Zr$_8$NiPtAlGa (P422, tetragonal) (superlattice, 1/1 stacking) was studied in SevenNet-l3i5 (machine-learned potential), where its highest zone-centre vibration of the computed cell equals 272.9 cm⁻¹.
Within PET-OMat-S (machine-learned potential), SrZnIn$_2$Pb (I4mm, tetragonal) is found to have a highest zone-centre vibration of the computed cell of 157.9 cm⁻¹.
BaCaZrPbO$_6$ (Cm, monoclinic) (superlattice, 1/1 stacking) was studied in SevenNet-l3i5 (machine-learned potential), where its highest zone-centre vibration of the computed cell equals 686.4 cm⁻¹.
Within SevenNet-0+D3(BJ) (machine-learned potential), CaMgSn2O6 (Amm2) (1 + 1 superlattice) is found to have a highest zone-centre vibration of the computed cell of 634.4 cm⁻¹.